## chalcopyrite ZnSnP2 (I-42d, #122), Ni_Sn, 1 out of 10
r2SCAN results
net spin moment of the cell: 2 μB
largest spin moment on one atom: 0.985 μB

## zincblende GaP, Se_Ga, 1 out of 16
PBEsol results
net spin moment of the cell: 1 μB
largest spin moment on one atom: 0.238 μB

## ZnMn3O7 (R-3), Ag substituting for Zn, 1 in 4
r2SCAN+rVV10 results
remark: not the ground state
net spin moment of the cell: 35 μB
largest spin moment on one atom: 2.641 μB

## bridgmanite (MgSiO3), Cu_Mg, 1 out of 8
r2SCAN results
net spin moment of the cell: 1 μB
largest spin moment on one atom: 0.689 μB